First-principles data

We ran rev-vdW-DF2 on MoReTe₄ (space group P-6m2) (at a pressure of 2 GPa) and found that its DOS within ~0.2 eV of EF is 0.668 states/eV per atom.
We ran DFT-PBEsol on Ta₄NbN₅ (space group Amm2) (biaxially strained by -3% in the (001) plane, cell otherwise fixed) (remark: doubtful) and found that its DOS within ~0.2 eV of EF is 0.061 states/eV per atom.
When VAl (space group P-6m2) is calculated with revPBE, the DOS within ~0.2 eV of EF is 0.713 states/eV per atom and the ⟨vF⟩ is 3.470 10⁵ m/s.
We ran DFT (LDA) on TaMo₅ (space group P2/m) (ε = +3% along [010], all other strain components zero) and found that its DOS within ~0.2 eV of EF is 0.516 states/eV per atom, its ΔE vs. the undeformed cell is 16.64 meV/atom and its longitudinal stress in uniaxial tension (+) or compression (−) is 11.86 GPa.